First-principles data

## substitutional nitrogen impurity (N_O) in amorphous In-Ga-Zn-O of composition In:Ga:Zn = 2:1:1, relative to half a molecule each of N₂ and O₂, electron chemical potential at the CBM, O site with original nearest neighbours Ga at 1.83, 1.88 Å and In at 2.12 Å
r2SCAN results
remark: a learned potential made the glass; not checked against measurements, and a related check on crystals missed; a single hole may be bound too weakly; one site in one model
E_form, charge state 0: 4.67 eV

## Q³ α-cristobalite SiO₂(101) surface (4.9 SiOH nm⁻²), band of the Si-O stretch of O bonded to Hf and Si (mixed with the antisymmetric Hf-O stretch of O bonded to Hf and Si; the lower in wavenumber of 2 such; one mode per cell) at the reacting site after the step Hf-O-H* + SiCl4 → Hf-O-SiCl3* + HCl (earlier: HfCl4 binds at O-H and loses Cl as HCl, then H2O replaces the grafted group's Cl with OH, releasing HCl (three times)), simulation cell of 1.6 nm²
r2SCAN+rVV10 results
remark: the product may have lower forms
d_avg of the bonds involved in the stretching mode: 1.603 angstrom
bond-parallel Cartesian force constant k_∥ between the two bonded atoms: 28.5 eV/Å²
share of the assigned vibration in the band: 71 %

## the gas-phase dissociative electron attachment e⁻ + Ga(NH2)3 → Ga(NH2)2 + NH2⁻
CCSD(T)//ωB97X-D3(BJ) results
remark: not checked against measurements
reaction threshold energy from thermochemistry at 0 K: 3.16 eV

## MoOF₃* dissociation to MoF₃* + O* at the (110) surface of molybdenum
rev-vdW-DF2 results
remark: this method puts whole depositions too far uphill
energy of reaction with all species adsorbed separately: -0.43 eV

## reaction SiN(C(CH3)(NCH3))(CH3)* → Me-amd* + Si* on Sc/Si-terminated ScSi(010) (axes c < a < b), Me-amd: N,N'-dimethylacetamidinate
optB88-vdW//rev-vdW-DF2 results
remark: the same calculation in rev-vdW-DF2 missed its lab check; the program warned about an electronic state
transition-state energy relative to the adsorbed reactant: 0.07 eV

## amorphous Ta2O5 with 4.7 OH per nm², reaction O-[C4H12NSi]* + MoO2Cl2 → O-MoO2Cl* + [C4H12NSi]Cl at a full inhibitor layer of bis(dimethylamino)dimethylsilane (bound by SiMe2(NMe2)2 + H* → SiC4H12N* + C2H7N; 3.1 per nm²), less one molecule per cell,, 1.27 nm² cell, gas at 10 Pa
transition-state theory on optB88-vdW//r2SCAN+rVV10 results
remark: not checked against measurements; one patch of a glass that a learned potential made; the slab has a lower form; with estimated vibrations
log10 of the forward rate constant from the adsorbed state (s⁻¹) at 400 °C: 1.0

## tetragonal Cd₂Ge₂Sr [No. 139], relaxed using the r2SCAN functional
HSE06 + Boltzmann transport with a constant relaxation time results
remark: the same calculation in r2SCAN missed its lab check on Hall coefficients for a constant mean free path; the mean Hall coefficient's sign depends on the scattering that is assumed
normal Hall coefficient at 295 K (low field along a, negative for n-type conduction): 9.43 ×10⁻¹⁰ m³/C
ordinary part of the weak-field Hall coefficient at 295 K for H//c (R_H < 0 if electron-like): 4.59 ×10⁻¹⁰ m³/C
ordinary Hall effect (OHE) coefficient averaged over orientations at 295 K (weak field, negative for electrons): 7.81 ×10⁻¹⁰ m³/C

## amorphous Al2O3 with 7.2 OH per nm², reaction O-H* + Mo(NMe2)4 → O-Mo(NMe2)3* + HNMe2 (Mo(NMe2)4 = tetrakis(dimethylamido)molybdenum), 1.11 nm² cell
r2SCAN+rVV10 results
remark: not checked against measurements; one patch of a glass that a learned potential made; the slab has a lower form
ΔE_r for non-interacting reactants going to non-interacting products: -0.84 eV
net reaction energy with reactants and products at infinite separation and the surface annealed: -1.42 eV

## amorphous In-Ga-Zn oxide (In:Ga:Zn = 5:1:3), O atom (bonded to 2 In and 1 Ga; 3.35 Å from the defect) at interstitial H (charge -1; as a hydroxyl; nearest metals Zn at 2.4 Å, Ga at 2.5 Å, In at 2.6 Å, In at 2.7 Å and In at 2.8 Å)
LAK on r2SCAN geometries results
remark: such values missed their lab check; a learned potential made the glass; metals trap two of the electrons, and in HSE06 such forms are almost never as stable as charge +1
¹⁷O quadrupolar coupling constant C_Q: 4.47 MHz

## O interstitial near the amorphous Al₂O₃/amorphous InGaZnO₄ interface, 0.8 Å into the amorphous InGaZnO4 from interface 1, bonded to 1 O at charge +2, bonded to 1 Al + 1 Ga + 1 Zn at charge -2
HSE06 results
remark: one site in one model
M_tot (spin) for charge state 0: 0.00 Bohr magnetons
shortest bond distance from the O atom, to a neighboring O, charge state 0: 1.432 angstrom
IAO charge of the O atom, charge state 0: -0.46 e

## reaction Ru(CH2CHCHCH2)(PhEt)* → Ru(CH2CHCHCH)(PhEt)* + H* on Ru(10-11), PhEt: ethylbenzene
r2SCAN+rVV10//rev-vdW-DF2 results
remark: the same calculation in rev-vdW-DF2 missed its lab check; the barrier may be far too high, as the path may not begin at the reactant's lowest pose
transition-state energy relative to the adsorbed reactant: 0.89 eV
transition-state level on the energy profile, with the gas-phase reactant as zero: -4.79 eV

## bare Pt(111) slab, Ru atom (in C10H9Ru; bonded to 10 C, and to Pt of the surface) of the adsorbed product of the step RuCp2 → C10H9Ru* + H* (RuCp2 dissociates at a C-H bond of a ring), adsorbed at an areal density of 0.94/nm²
PBEsol ΔSCF on r2SCAN+rVV10 geometries results
remark: not checked against measurements; the program warned about the relaxation's electronic state; the product may have lower forms; less sure for a transition metal in a compound
core-level Ru 3d5/2 binding-energy shift (relative to Ru bonded to 10 C in gaseous RuCp2, after adding the adsorbate-free surface's work function): 0.46 eV

## amorphous oxide of In and Ga in the atomic ratio 3:1, O atom (bonded to 1 In and 2 Ga; 3.83 Å from the defect) at an O vacancy holding two H (charge +2; as one H on metal and a hydroxyl; the missing O was bonded to 3 In; nearest metals In at 1.8 Å, In at 2.2 Å, In at 2.3 Å, In at 3.7 Å and In at 3.7 Å)
HSE06 on r2SCAN geometries results
remark: such values missed their lab check; a learned potential made the glass
¹⁷O quadrupolar coupling constant C_Q: 6.01 MHz

## wurtzite indium nitride, carbon on the nitrogen site (C_{N})
r2SCAN results
Bader charge of the C atom in charge state 0: -1.39 e

## hexagonal AlN (aluminum nitride) [No. 186], Mg solute atom at an Al lattice site near the I1 SF on (0001), in the q = -1 charge state
r2SCAN results
remark: not checked against measurements
dopant segregation energy at the site closest to the fault plane, taken from the side of the polar fault with the lower dopant energy, negative values meaning segregation is favored: 0.205 eV
dopant segregation energy at the most favorable site near the fault, taken from the side of the polar fault with the lower dopant energy, negative values meaning segregation is favored: 0.004 eV

## gaseous SnCl2(CO)⁺, doublet, cation of: carbonyldichlorotin
ωB97X-D3(BJ) results
net atomic charge of tin in the Hirshfeld scheme: 0.76 e
partial charge per Cl atom (Hirshfeld): -0.01 e
Hirshfeld fragment charge of CO: 0.27 e
Hirshfeld ρ_s(Sn): 0.56
Hirshfeld N_α − N_β for each Cl atom: 0.20
Hirshfeld spin density on the CO ligand: 0.04